gaseous Ni(OH)(dmap)⁺ (doublet, cation of: (1-dimethylamino-2-propoxo)(hydroxo)nickel) was studied in ωB97X-D3(BJ), where its ZPE equals 5.166 eV.